Simulation summary

Ce2Te3 [Pnma, orthorhombic]
functional: r2SCAN meta-GGA
remark: the magnetic order is undecided
net magnetization: 0.00 μB/atom

SrCrF4 [I4/mcm], ion: F, by: vacancy, directions: 1
functional: a learned potential (on structures that it relaxed and DFT didn't)
activation energy for fluorine migration by the vacancy mechanism along the most favourable path, from a machine-learned interatomic potential: 0.366 eV